When the reaction O-Ni(C5H5)* + HCOOH → O-Ni(O2CH)* + CpH (co-reactant's ligand exchange; following O-H* + NiCp2 → O-Ni(C5H5)* + CpH; the grafted Ni is bonded to one O of the surface) on α-cristobalite SiO2(101) with 4.9 single silanols per nm² (1.63 nm² cell) is calculated with transition-state theory on RPBE//r2SCAN+rVV10 (remark: r2SCAN+rVV10 missed its lab check on barriers; a barrierless path may exist; a higher saddle may lie on the way; a spin crossing wasn't calculated), the common logarithm of the barrier-crossing frequency per free site, in s⁻¹, from the gas at 1 Torr and 100 °C is -9.9, the common logarithm of the barrier-crossing frequency per free site, in s⁻¹, from the gas at 1 Torr and 200 °C is -7.8, the common logarithm of the barrier-crossing frequency per free site, in s⁻¹, from the gas at 1 Torr and 300 °C is -6.4 and the common logarithm of the barrier-crossing frequency per free site, in s⁻¹, from the gas at 1 Torr and 400 °C is -5.5.